DFT results

r2SCAN molecular dynamics run on fluorinated monoclinic HfO2 (-111) with 18.3 fluorine atoms per square nanometre, after 4.6 replacements per square nanometre of an O atom by 2 fluorine atoms, one impact of a neutral 50 eV Ar atom, normal incidence, impact line 0.85 Å from a F atom 2.1 Å below the top and 1.61 Å from a Hf atom 2.9 Å below the top, slab at 0 K (remark: one trajectory, not a mean) finished: maximum depth d_max of Ar below the topmost host atom (negative above it) = 3.35 Å, projectile–F distance of closest approach = 1.49 Å, projectile–Hf distance of closest approach = 1.96 Å, projectile–O distance of closest approach = 2.37 Å, maximum E_recoil over all O atoms of the slab = 4.69 eV, maximum E_recoil over all Hf atoms of the slab = 1.33 eV